Calculated properties

When BaFGeSc in P4/nmm is calculated with PET-MAD-S 1.6 (machine-learned potential) (remark: without LO-TO splitting), the maximum zone-center phonon frequency (no LO-TO splitting) is 269 1/cm.

When ordered Hf$_{1.5}$Ti$_{1.5}$Ni$_{2}$Zn in I4mm (I4mm order with 44% unlike pairs) is calculated with DFT-r2SCAN, the volume per atom is 15.2 Å^3/atom.

When Sc2Fe4SiGeC2 in Amm2 is calculated with DFT-r2SCAN, the formation energy per atom is -0.31 eV/atom.

We ran SevenNet-0 (machine-learned potential) on CeCo2Al3 in P6/mmm, hexagonal and found that its bulk modulus B is 117 GPa.

When Ba$_{4}$Hf$_{3}$Se$_{10}$ in I4/mmm is calculated with evGW@r2SCAN, the theoretical smallest direct gap is 1.456 eV.

We ran GW (G₀W₀@r2SCAN) on Al$_{2}$Cd$_{3}$Se$_{6}$ in R3 (on the lattice of Zn3Al2Se6) and found that its theoretical electronic band gap is 2.81 eV.

When FrNbRb$_{2}$Te$_{4}$ in I-42m is calculated with DFT-HSE06, the volume per atom is 46.9 Å^3/atom.

We ran MACE-MPA-0 (machine-learned potential) on CsTlCd2Sb2 in P-3m1 and found that its volume per atom is 35.6 Å^3/atom.